Within HSE06, O-deficient site (V_O) with added F close to the a-Hf₀.₅Zr₀.₅O₂/a-SiO₂ interface (at a depth of 0.3 Å in amorphous Hf₀.₅Zr₀.₅O₂ from interface 1) (remark: one site in one model; includes a wider rearrangement of the stack; its depth differs with its charge; this method missed its lab check) is found to have a transition level above valence band of amorphous Hf0.5Zr0.5O2 (+1/-1) of 3.99 eV.